Computed values

Task: estimate the r2SCAN shifted to the HSE06 gap result for Ba<sub>2</sub>ThO<sub>4</sub> (Pbam).
Answer: refractive index at 589 nm (along a) 1.96, refractive index at 589 nm (along b) 1.95 and refractive index at 589 nm (along c) 1.99

Q: What does DFT-r2SCAN give for Y<sub>2</sub>Au<sub>3</sub>Zn<sub>2</sub> (Cmcm)?
A: The formation energy is -0.70 eV/atom.

Task: estimate the DFT-HSE06 result for NaPbLaBr6 (P-31c).
Answer: calculated least direct gap 4.48 eV, calculated band gap with spin-orbit coupling 3.49 eV and calculated least direct gap with spin-orbit coupling 3.61 eV

Task: estimate the r2SCAN+rVV10 result for Cu<sub>2</sub>TcI<sub>6</sub> (R-3).
Answer: electron effective mass 2.00 m_e

Q: What does DFT-r2SCAN give for Na<sub>3</sub>CrZr<sub>2</sub>S<sub>6</sub> (C2/m)?
A: The volume is 19.7 Å³/atom.

Q: What does DFT-r2SCAN give for Ca<sub>2</sub>PtB<sub>10</sub> (Pbam)?
A: The permittivity at 633 nm (ε1) is 14 and the permittivity at 633 nm (ε2) is 13.

Q: What does DFT-r2SCAN give for Ba<sub>2</sub>CuAu<sub>3</sub>Al<sub>4</sub> (P-4m2)?
A: The formation energy is -0.53 eV/atom.

Q: What does DFT-r2SCAN give for HfRh<sub>4</sub> (I4/m)?
A: The mean Bader basin volume (Hf) is 11.8 Å³ and the mean Bader basin volume (Rh) is 15.7 Å³.